compound  symmetry  system  theory  remark  specific surface energy [J/m²]
U8VMo2Tc  Pmmm  (011) surface  r²SCAN+rVV10  -  2.54
potassium copper tin silicide K<sub>3</sub>CuSn<sub>2</sub>Si<sub>2</sub>  Pmmn  (110)-oriented surface  r²SCAN  may be polar  0.33
thulium lead germanide Tm<sub>5</sub>Pb<sub>3</sub>Ge  C2/m  (31-1)-oriented surface  r²SCAN  -  1.10
SOF<sub>2</sub> (thionyl fluoride)  Cm  (20-1)-oriented surface  r²SCAN+rVV10  perhaps lowered by a distortion  0.12
Lu<sub>2</sub>O<sub>2</sub>Te  P-3m1  (01-12)-oriented surface  r²SCAN  -  0.68
Cd<sub>2</sub>SbAs<sub>3</sub>  C2  (111)-oriented surface  r²SCAN+rVV10  -  0.62
Co3Ni  Pm-3m  (211) surface  r²SCAN  -  2.63
TiC2  C2/c  (111) surface  r²SCAN  -  0.88
Ga<sub>3</sub>AsS<sub>3</sub>  R3m  (11-20)-oriented surface  r²SCAN+rVV10  may be polar  0.97
ScNbO<sub>4</sub> (scandium niobate)  Pnc2  (111)-oriented surface  r²SCAN  -  1.20
AlGeO<sub>2</sub>N  Cc  (110)-oriented surface  r²SCAN  may be polar  1.84
Ga3O3N  P63/m  (10-10) surface  r²SCAN  -  1.36
chalcopyrite BeGeAs<sub>2</sub>  -  (111)-oriented surface  r²SCAN+rVV10  may be polar  1.19
Li<sub>2</sub>In<sub>4</sub>AlAs<sub>3</sub>Se<sub>4</sub>  I-4m2  (118)-oriented surface  r²SCAN+rVV10  -  0.76
TlBiTe<sub>2</sub> (thallium bismuth telluride)  R-3m  (21-34)-oriented surface  r²SCAN+rVV10  -  0.41
beryllium aluminum tantalum oxide BeAl<sub>2</sub>Ta<sub>2</sub>O<sub>9</sub>  Cc  (100)-oriented surface  r²SCAN  may be polar  1.54
zirconium titanium indium carbide ZrTiInC  P6<sub>3</sub>mc  (10-11)-oriented surface  GGA-PBEsol  -  2.01
Y<sub>2</sub>MoRu<sub>3</sub> intermetallic  R-3m  (20-25)-oriented surface  r²SCAN  -  2.00
LaAcO<sub>2</sub>Te  Cmcm  (010)-oriented surface  r²SCAN+rVV10  -  0.86
K<sub>2</sub>Ge<sub>2</sub>O<sub>3</sub>  I2<sub>1</sub>3  (100)-oriented surface  r²SCAN  -  0.50
lead titanium oxide Pb<sub>2</sub>TiO<sub>6</sub>  P4<sub>2</sub>/mnm  (110)-oriented surface  r²SCAN+U  -  0.86
lithium strontium yttrium oxide LiSr<sub>6</sub>Y<sub>2</sub>O<sub>9</sub>  P-31m  (10-11)-oriented surface  r²SCAN  -  0.55
palladium platinum silicide PdPtSi  P-62m  (20-21)-oriented surface  r²SCAN  -  1.61
(SF<sub>3</sub>)(BF<sub>4</sub>) (trifluorosulfonium tetrafluoroborate)  I23  (111)-oriented surface  r²SCAN+rVV10  -  0.04
gallium aluminum arsenide Ga<sub>2</sub>Al<sub>7</sub>As<sub>9</sub>  P6<sub>3</sub>cm  (10-10)-oriented surface  r²SCAN+rVV10  -  0.90
CuAuAs<sub>2</sub>Te<sub>2</sub>  Cc  (11-1)-oriented surface  r²SCAN+rVV10  may be polar  0.58
MnRuSn  F-43m  (211) surface  r²SCAN  perhaps lowered by a distortion  1.42
Sr4Re6O19  P-3m1  (10-12) surface  r²SCAN  -  0.92
magnesium beryllium oxide MgBe<sub>2</sub>O<sub>3</sub>  Cmc2<sub>1</sub>  (100)-oriented surface  r²SCAN  -  1.41
Zn<sub>2</sub>Ge<sub>3</sub>O<sub>8</sub>  P4<sub>3</sub>32  (100)-oriented surface  r²SCAN  may be polar  1.76
Ta<sub>2</sub>MoFe intermetallic  Fm-3m  (211)-oriented surface  r²SCAN  -  3.09
InAlF4  Imma  (010) surface  r²SCAN  may be polar  1.58